At the one-shot HSE06 on r2SCAN+rVV10 orbitals and geometries level, a slab model of the tetragonal ZrO$_2$ (101) surface (P42/nmc, free-standing, 6 cation layers) (indexed on a 3.6 × 3.6 × 5.2 Å cell, bare, doped with 2 Ga for Zr and 1 O vacancy per 45 Å² cell, dopants in the middle layers) (remark: not checked against measurements; the doped film is only metastable) shows a Ga solution energy with β-Ga$_2$O$_3$ as the Ga source and monoclinic ZrO$_2$ as the sink of 0.920 eV per Ga.

According to r2SCAN+rVV10, a free-standing (110) film of 6 cation layers cut from rutile (P42/mnm) SnO2 (2×1 cell, bare, doped with 2 Ga for Sn and 1 O vacancy per 43 Å² cell, dopants in the middle layers) (remark: not checked against measurements) has a solution energy (taking up β-Ga2O3 and giving off rutile SnO2) of 0.917 eV per Ga and an absolute change in vacuum-level offset upon doping of 0.05 eV.